- LaScNb2O8 (I-4), neutral O vacancy (site 2 of 2), 24-atom cell: DFT (PBE) largest shift of a host atom 0.241 Å
- SnSiGeO6 (P1), neutral vacancy on the O sublattice (VO) (site 1 of 6), calculated in a cell of 27 atoms: r2SCAN meta-GGA largest shift of a host atom 0.525 Å
- TaSnSe4 (P-3m1), neutral Sn self-interstitial (Sn_i), calculated in a cell of 24 atoms: r2SCAN+D3(BJ) largest shift of a host atom 0.546 Å
- ordered Hf0.5Zr0.5O2 (Pc), neutral Cu in an interstitial position (Cu_i), calculated in a cell of 24 atoms: DFT (PBEsol) largest shift of a host atom 0.256 Å
- Hf2CSn MAX phase, neutral O in an interstitial position (O_i), calculated in a cell of 32 atoms: DFT (PBE) largest shift of a host atom 0.472 Å
- layered lithium cobaltate (R-3m), neutral H in an interstitial position (H_i), biaxial ε_∥ = +2% on (0001), 28 atoms/cell: DFT (PBE) largest shift of a host atom 0.405 Å
- Ga2AlAs3 (Cm), neutral Li interstitial, under -1% of biaxial strain in the (001) plane, 30-atom cell: DFT (PBEsol) largest shift of a host atom 0.062 Å
- LuFe2 (Fd-3m), neutral H in an interstitial position (H_i), calculated in a cell of 24 atoms: DFT (PBEsol) largest shift of a host atom 0.091 Å
- NaSn2 (C2/m), neutral Na self-interstitial (Na_i), calculated in a cell of 24 atoms: DFT (PBEsol) largest shift of a host atom 0.790 Å
- ordered Ge0.25Si0.75O2 (Cmmm), neutral Li in an interstitial position (Li_i), calculated in a cell of 24 atoms: r2SCAN meta-GGA largest shift of a host atom 0.160 Å
- Ga3Al2NP4 (Cm), neutral Ga self-interstitial (Ga_i), calculated in a cell of 30 atoms: DFT (PBEsol) largest shift of a host atom 0.882 Å
- cubic indium zinc sulfide (Fd-3m), neutral Li in an interstitial position (Li_i), calculated in a cell of 28 atoms: DFT (PBE) largest shift of a host atom 0.243 Å